First-principles data

Q: What does r²SCAN give for NaF2 (space group I4/mmm) (remark: the magnetic order is undecided)?
A: The total magnetic moment per atom is 0.3 μB/atom.

Q: What does r²SCAN give for CsBa2Pd2Si15 (space group Imma, No. 74)?
A: The total magnetic moment per atom is 0.0 μB/atom.

Task: estimate the r²SCAN result for Zr2O3 (space group P42/nmc, No. 137).
Answer: total magnetic moment per atom 0.0 μB/atom

Q: What does r2SCAN+rVV10 give for Na2N (space group I4/mmm, No. 139)?
A: The total magnetic moment per atom is 0.0 μB/atom.

Q: What does HSE06 give for SrLaYSe4 (space group I212121)?
A: The total magnetic moment per atom is 0.0 μB/atom.

Task: estimate the r2SCAN+rVV10 result for BaPdAs2O7 (space group C2/m, No. 12).
Answer: total magnetic moment per atom 0.0 μB/atom

Task: estimate the HSE06+D3 result for Sn5W2S13 (space group P312).
Answer: total magnetic moment per atom 0.0 μB/atom

Task: estimate the r²SCAN result for ordered Hf0.9375Ti0.0625O2 (space group R3m, No. 160).
Answer: total magnetic moment per atom 0.0 μB/atom

Task: estimate the r²SCAN result for Sc4TiO8 (space group Amm2).
Answer: total magnetic moment per atom 0.0 μB/atom

Task: estimate the r2SCAN+rVV10 result for Ga15P5Se11 (space group Cm, No. 8).
Answer: total magnetic moment per atom 0.0 μB/atom

Task: estimate the r²SCAN result for MgO2 (space group I4/mcm, No. 140).
Answer: total magnetic moment per atom 0.0 μB/atom

Q: What does r²SCAN give for Tb12CuAl4 (space group Im-3m) (remark: 4f moments left out)?
A: The total magnetic moment per atom is 0.0 μB/atom.